{"formula": "Ni4AuCuSn2", "sg": "R-3m", "case": "-3.6% biaxial strain in the (10-10) plane", "xc": "PET-OMat-S (machine-learned potential)", "ΔE vs. the undeformed cell [meV atom⁻¹]": 10.32, "mean biaxial stress (tension positive) [GPa]": -3.631}
{"formula": "C3Si", "sg": "P-4m2", "case": "+1% biaxial strain in the (001) plane", "xc": "PET-OMAD-S (machine-learned potential)", "ΔE vs. the undeformed cell [meV atom⁻¹]": 2.799, "mean biaxial stress (tension positive) [GPa]": 5.563}
{"formula": "InAlAsSb", "sg": "P3m1", "case": "-1% uniaxial strain along [11-20]", "xc": "LDA", "ΔE vs. the undeformed cell [meV atom⁻¹]": 0.579, "uniaxial stress (tension positive) [GPa]": -0.685}
{"formula": "ZrTiO4", "sg": "Pmmm", "case": "+2% uniaxial strain along [001]", "xc": "rigid-ion Morse (force field)", "ΔE vs. the undeformed cell [meV atom⁻¹]": 5.860, "uniaxial stress (tension positive) [GPa]": 7.852}
{"formula": "Sn5Ge3Si4", "sg": "P3m1", "case": "-4.5% uniaxial strain along [1-100], other dimensions held", "xc": "HSEsol", "remark": "doubtful: it includes the strain energy of another functional's geometry", "ΔE vs. the undeformed cell [meV atom⁻¹]": 19.72}
{"formula": "Co", "sg": "Fm-3m", "case": "-0.75% uniaxial strain along [111]", "xc": "MEAM (force field)", "ΔE vs. the undeformed cell [meV atom⁻¹]": 0.546, "uniaxial stress (tension positive) [GPa]": -2.111}
{"formula": "RhPtCu6", "sg": "P-6m2", "case": "-1% biaxial strain in the (10-10) plane", "xc": "SevenNet-l3i5 (machine-learned potential)", "ΔE vs. the undeformed cell [meV atom⁻¹]": 1.595, "mean biaxial stress (tension positive) [GPa]": -2.018}
{"formula": "TiSiO4", "sg": "F-43m", "case": "-0.75% biaxial strain in the (001) plane", "xc": "PBE", "ΔE vs. the undeformed cell [meV atom⁻¹]": 0.697, "mean biaxial stress (tension positive) [GPa]": -0.636}
{"formula": "YSc3AlN5", "sg": "Imm2", "case": "+1.2% biaxial strain in the (010) plane", "xc": "MACE-MPA-0 (machine-learned potential)", "ΔE vs. the undeformed cell [meV atom⁻¹]": 4.135, "mean biaxial stress (tension positive) [GPa]": 4.634}
{"formula": "CsLaS2", "sg": "R-3m", "case": "+3% biaxial strain in the (0001) plane", "xc": "PET-OMAD-S (machine-learned potential)", "ΔE vs. the undeformed cell [meV atom⁻¹]": 11.54, "mean biaxial stress (tension positive) [GPa]": 1.852}
{"formula": "KF", "sg": "Fm-3m", "case": "+1% uniaxial strain along [001]", "xc": "PET-OMAD-S+D3(BJ) (machine-learned potential)", "ΔE vs. the undeformed cell [meV atom⁻¹]": 0.413, "uniaxial stress (tension positive) [GPa]": 0.722}
{"formula": "Ba5Bi3", "sg": "P6_3/mcm", "case": "+2% uniaxial strain along [1-100]", "xc": "PET-OMat-S (machine-learned potential)", "ΔE vs. the undeformed cell [meV atom⁻¹]": 2.278, "uniaxial stress (tension positive) [GPa]": 0.780}